Computed values

Compound  Symmetry  System  Method  Remark  Result
PtSi2O6  I4/mmm, No. 139  -  r2SCAN  the magnetic order is undecided  largest atomic moment 0.57 μB; magnetisation 0.00 T; size of the spin polarisation at Fermi level 0.00 %; lead of parallel spins over the best other order -2 meV per magnetic atom
alpha-Co3Sn2  -  double counting: fixed, bands: r2scan, kelvin: 600  r2SCAN+DMFT at 600 K with a fixed double counting  -  magnetic ions' share of the states at the poorer edge of the gap by DMFT, taken as 0 if there is no gap or a wide band sets it 0.00 %
ScTaO3  C2, No. 5  NSP calculation  r2SCAN+U  -  formation energy -3.06 eV/atom
W2CrCu3  Pma2, No. 28  -  r2SCAN  -  volume 13.4 Å³/atom